* Co1 Pt1 Si4 (P4/mmm, No. 123): HSE06 hybrid DFT (remark: doubtful: the cell and its end members may not have kept one structure) formation energy referenced to the Fm-3m phases of CoSi2 and PtSi2 -19.86 meV per atom